Crystal	Space group	System	Theory	Minimum Zn–C interatomic distance in charge state 0 [Å]	Minimum Zn–C interatomic distance in charge state -1 [Å]	Minimum Zn–C interatomic distance in charge state -2 [Å]
carbon	Fd-3m	Zn_i defect	r²SCAN	1.70	1.74	1.75